methylated amorphous SiO2 with 2.8 Si-CH3/nm² and 1.4 OH/nm² (model of SiOCH), 1,2-ethanedithiol adsorbed, 1.45 nm² slab cell, gas phase at 10 Pa by transition-state theory on rev-vdW-DF2//r²SCAN+rVV10 (remark: not checked against measurements; one patch of a glass that a learned potential made; the slab may have a lower form) → log10(equilibrium coverage) of the molecularly adsorbed species at 250 °C, as a fraction of sites and with reactions neglected -5.6